Computed values

rhombohedral Al2CeLaO6 (R32); r2SCAN+U; quadrupole coupling size (Al) 0.225 MHz; highest NQR line (Al) 0.066 MHz
radium magnesium tungsten oxide (Ra<sub>2</sub>MgWO<sub>6</sub>) (Fm-3m, cubic); DFT (r2SCAN); electron density of states mass 2.7 m_e; effective density of conduction states at 300 K 1.1e+20 per cm³; distance to the next conduction band 0.78 eV; hole mass 2.9 m_e; hole density of states mass 13 m_e; effective density of valence states at 300 K 1.2e+21 per cm³